Computed values

* orthorhombic KBaNbMoO₆ in Fddd, orthorhombic, double counting: following, bands: pbesol, kelvin: 600: PBEsol+DMFT at 600 K, paramagnetic paramagnet's gap by DMFT 0.0 eV, mass enhancement by DMFT 2.03, electronic heat capacity coefficient γ by DMFT, per formula unit 29.8 mJ/(mol K²), paramagnet's largest lasting local moment along one axis by DMFT 0.87 μB, largest instantaneous local moment along one axis by DMFT 1.85 μB
* KNbTe2 in R-3m: PBEsol+DMFT at 600 K with a fixed double counting, paramagnetic paramagnet's gap by DMFT 0.0 eV, mass enhancement by DMFT 1.93, electronic heat capacity coefficient γ by DMFT, per formula unit 9.9 mJ/(mol K²), largest instantaneous local moment along one axis by DMFT 2.10 μB, paramagnet's largest lasting local moment along one axis by DMFT 1.10 μB